Simulation summary

Crystal, Symmetry, System, observed, Theory, Result
HgSCNCl, "Pnma, no. 62", -, -, r²SCAN+D4, magnetic moment 0.00 μB per atom
intermetallic YbRhIn4, "Pmma, no. 51", -, -, DFT (r2SCAN), magnetic moment 0.00 μB per atom
KCuO2, Cmcm, temperature: 300, -, "Boltzmann equation in PET-MAD, on a structure that the potential relaxed and DFT didn't", "average lattice thermal conductivity at room temperature from the Boltzmann transport equation with a machine-learned potential 3.90 W/mK; κ_ph at room temperature along the most thermally conductive direction, from the BTE using a machine learning potential (MLP) 9.25 W/mK; lowest directional lattice thermal conductivity at room temperature from the Boltzmann transport equation with a machine-learning interatomic potential 0.98 W/mK; anisotropy factor κ_lat(max)/κ_lat(min) at room temperature from the BTE with MLIP force constants 9.45; isotopically pure mean κ_L at room temperature (MLIP, BTE) 3.96 W/mK; mean relative phonon linewidth at room temperature (BTE, machine-learning potential) 4.6 %"
ScAgAu3, Cm, -, -, DFT (r2SCAN), magnetic moment 0.00 μB per atom
SbF3, Aea2, -, -, "r²SCAN, an upper bound", ferroelectric double-well depth 31.5 meV per atom; ferroelectric switching barrier 33.2 meV per atom
beryllium boride (BeB2), "Cmcm, no. 63", -, -, DFT (r2SCAN), average volume per atom 7.7 A^3/atom
wurtzite BeO, -, -, static permittivity 6.6, DFT (r2SCAN), static k value 6.9
MgCl2O4, "P-1, no. 2", -, -, r²SCAN+rVV10, lowest zone-centre optical mode frequency 91 cm⁻¹; highest zone-centre phonon wavenumber with the longitudinal-optical (LO) correction 947 cm⁻¹
TlCuHgSe2, Pnma, -, -, DFT (r2SCAN), average volume per atom 24.0 A^3/atom
yttrium nickel copper silicide (Y4NiCu3Si4), "P-6m2, no. 187", -, -, DFT (r2SCAN), bulk modulus B 104 GPa; G-modulus 61 GPa; elastic modulus (E) 153 GPa
sinhalite (AlMgBO4), -, -, -, DFT (r2SCAN), enthalpy of formation -3.03 eV/atom
Ag2SiP2, "I-42d, no. 122", -, -, DD-r²SCANH with spin-orbit coupling, computed energy gap 0.61 eV
Na5Br4Cl, "R-3m, no. 166", -, -, DFT (r2SCAN), magnetic moment 0.00 μB per atom
Cu3AuTiSe4, P-43m, -, -, r²SCAN+rVV10, ρ 6.69 g cm⁻³; energy relative to the most stable decomposition products 91 meV per atom; cohesive energy E_c 4.00 eV/atom
KOH, "Cmc21, no. 36", -, -, a switching path (energies and Berry phases in r²SCAN+rVV10), intrinsic coercive field 27.5 MV/cm
Ti2CS, P63/mmc, -, "bulk modulus 191 GPa (powder, 298 K, high-pressure XRD)", "PBEsol, Reuss's bound at 300 K", PBEsol-calculated K_Reuss at room temperature 188 GPa
lithium vanadium rhenium oxide (LiV2ReO9), "P3m1, no. 156", -, -, DFT (r2SCAN), average volume per atom 19.2 A^3/atom
In2P2S6, "R3, no. 146", -, -, r²SCAN+rVV10, "conduction-band density of states effective mass 1.07 m₀; minimum directional electron effective mass 0.44 m₀; m*_e along the heaviest axis 3.11 m₀; energy separation to the next conduction band at the CBM 1.59 eV; m*_DOS,h 4.10 m₀; hole effective mass in the lightest direction 1.36 m₀"
BN, "P-6m2, no. 187", -, BN (phase not stated): band gap 6.0 eV, hybrid DFT (HSE06), computed energy gap 5.26 eV
alpha-ZnCl2, -, -, -, rev-vdW-DF2, magnetic moment 0.00 μB per atom
MoTe3SeI, "P-1, no. 2", -, -, rev-vdW-DF2, average volume per atom 31.0 A^3/atom
magnesium indium sulfide (MgIn2S4), "Fd-3m, no. 227", -, -, DFT (r2SCAN), static k value 11.4
chalcopyrite CdGeAs2, I-42d, -, "hole mass 0.3 m_e (chalcopyrite, 300 K)", "r²SCAN+D4, averaged at 300 K", mean hole effective mass m_h* 0.18 m₀
Cr2C3N6, "R-3c, no. 167", -, -, DFT (r2SCAN), enthalpy of formation -0.27 eV/atom
PmErIn2Te4, R-3m, -, -, "PBEsol, Reuss's bound at 300 K", PBEsol-calculated K_Reuss at room temperature 30 GPa
rubidium lithium aluminum fluoride (Rb2LiAlF6), "P63mc, no. 186", -, -, BSE on r²SCAN, Li K-edge XLD 11.100 Mb; energy of the first Li K-edge peak below the conduction band minimum (BSE) 1.3 eV
gold tin phosphide (AuSnP), "Cc, no. 9", -, -, r²SCAN with spin-orbit coupling, VBM spin splitting (r2SCAN) 98 meV; r²SCAN spin-splitting energy ΔE at the CBM 76 meV; valley splitting energy at the top of the valence band with the r2SCAN meta-GGA 0.000 meV
Y2O2CN2, "P-3m1, no. 164", -, -, the Bethe-Salpeter equation (on r²SCAN's bands), S_1 exciton binding energy (BSE) 0.858 eV; E(first bright exciton) − E(S_1) 669 meV; total oscillator strength f_tot of the first bright exciton 0.35 per nm³
lithium barium iron nitride (LiBa2Fe2N3), "C2/c, no. 15", -, -, DFT (r2SCAN), "conduction-band density of states effective mass 6.43 m₀; minimum directional electron effective mass 1.31 m₀; m*_e along the heaviest axis 4.72 m₀; energy separation to the next conduction band at the CBM 0.15 eV; m*_DOS,h 2.05 m₀; hole effective mass in the lightest direction 0.38 m₀"
YSiH, "Cmcm, no. 63", -, -, DFT (r2SCAN), ρ 4.35 g cm⁻³; energy relative to the most stable decomposition products -42 meV per atom; cohesive energy E_c 4.49 eV/atom; D(E_F) 0.13 per eV per atom
intermetallic CaYPd2, "Fm-3m, no. 225", -, -, DFT (PBEsol), logarithmic average phonon frequency ω_log 10.0 meV; λ × mean-squared phonon energy 37 meV²
intermetallic BaIn4Pb4, "I4/mmm, no. 139", -, -, DFT (r2SCAN), ρ 8.38 g cm⁻³; energy relative to the most stable decomposition products 109 meV per atom; cohesive energy E_c 2.72 eV/atom; D(E_F) 0.41 per eV per atom